According to r²SCAN, ordered Sn0.375Si0.125Ge0.5 in Cm has a unit-cell edge length a of 15.60 Å, a b of 4.234 Å and a length of lattice vector c of 7.310 Å. According to GGA-PBEsol, substitutional nitrogen on the oxygen site (site 4 of 4) in ordered Sn0.75Ge0.25O2 in Pmmm (1 in every 16 substituted) has a unit-cell edge length a of 3.154 Å, a b of 6.624 Å, a length of lattice vector c of 6.689 Å, a mean dopant–neighbour distance over the 3 closest atoms of 2.063 Å and a relative change in volume per atom of 0.867 %. At the r²SCAN level, Sr substituting for La in LaY3Se4 in Pm-3m (25% Sr) shows a unit-cell edge length a of 5.862 Å, a mean dopant–neighbour distance over the 6 closest atoms of 2.916 Å and a relative change in volume per atom of 0.325 %. According to GGA-PBEsol, Co2GaAl in P4/mmm has a unit-cell edge length a of 2.836 Å, a length of lattice vector c of 5.643 Å, a density of 7.853 g cm⁻³, an average nearest-neighbor distance ⟨dNN⟩ of 2.450 Å and a smallest interatomic separation of 2.449 Å. At the GGA-PBE level, ScV4N5 in P4/mmm shows a unit-cell edge length a of 7.095 Å, a length of lattice vector c of 3.070 Å, a density of 3.424 g cm⁻³, an average nearest-neighbor distance ⟨dNN⟩ of 1.851 Å and a smallest interatomic separation of 1.806 Å. According to r²SCAN, substitutional boron on the carbon site in ordered Hf0.5Zr0.5C in R-3m (1 in every 32 substituted) has a unit-cell edge length a of 3.309 Å, a length of lattice vector c of 16.21 Å, a mean dopant–neighbour distance over the 6 closest atoms of 2.375 Å and a relative change in volume per atom of 0.300 %. At the r2SCAN+D3(BJ) level, TiMoS2Se2 in P-6m2 shows a unit-cell edge length a of 3.318 Å and a length of lattice vector c of 12.41 Å. According to GGA-PBEsol, a thin (010)-oriented layer of NiSi (approximately 8 Å thick) has a unit-cell edge length a of 2.964 Å, a b of 4.677 Å, an average nearest-neighbor distance ⟨dNN⟩ of 2.304 Å and a thickness between the outermost atoms of 6.492 Å. According to GGA-PBEsol, ordered Ge0.5Si0.5O2 in C2221 has a unit-cell edge length a of 7.076 Å, a b of 7.080 Å, a length of lattice vector c of 7.014 Å, a density of 3.114 g cm⁻³, an average nearest-neighbor distance ⟨dNN⟩ of 1.649 Å and a mean bond length at the Ge site for 4-fold coordination of 1.742 Å. At the GGA-PBEsol level, substitutional nitrogen on the oxygen site (next to 1 Cd, 3 Mg and 2 Zn) in Mg2CdZnO4 in C2/m (25% N doping) shows a unit-cell edge length a of 10.34 Å, a b of 3.035 Å, a length of lattice vector c of 5.466 Å, a mean dopant–neighbour distance over the 6 closest atoms of 2.195 Å and a relative change in volume per atom of 2.020 %. At the GGA-PBE level, AlTaO4 in I41md shows a unit-cell edge length a of 6.534 Å, a length of lattice vector c of 5.960 Å, a density of 7.098 g cm⁻³, an average nearest-neighbor distance ⟨dNN⟩ of 1.919 Å and a smallest interatomic separation of 1.901 Å. Experimentally, AlTaO4 (alumotantite, Pbcn) has a density of 7.47 g/cm³. At the GGA-PBE level, substitutional mercury on the gallium site in ordered Sc0.75Ga0.25N in R-3m (1 in every 4 substituted) shows a unit-cell edge length a of 3.204 Å, a length of lattice vector c of 30.77 Å, a mean dopant–neighbour distance over the 6 closest atoms of 2.344 Å and a relative change in volume per atom of 2.762 %. According to GGA-PBE, substitutional boron on the carbon site (next to 3 Si and 1 W) in WSiC2 in P3m1 (1 in every 16 substituted) has a unit-cell edge length a of 3.146 Å, a length of lattice vector c of 11.05 Å, a mean dopant–neighbour distance over the 4 closest atoms of 2.009 Å and a relative change in volume per atom of 1.182 %. At the GGA-PBE level, Hf2TaWC3 in R3m shows a unit-cell edge length a of 3.184 Å and a length of lattice vector c of 30.82 Å. At the GGA-PBE level, substitutional zinc on the aluminum site (site 2 of 3) in In3Al3PAs5 in P3m1 (1 in every 9 substituted) shows a unit-cell edge length a of 4.156 Å, a length of lattice vector c of 20.71 Å, a mean dopant–neighbour distance over the 4 closest atoms of 2.508 Å and a relative change in volume per atom of -0.266 %. At the GGA-PBEsol level, substitutional aluminum on the tin site in HfSnS4 in Imma (1 in every 4 substituted) shows a unit-cell edge length a of 7.148 Å, a b of 7.183 Å, a length of lattice vector c of 10.37 Å, a mean dopant–neighbour distance over the 6 closest atoms of 2.450 Å and a relative change in volume per atom of -2.927 %.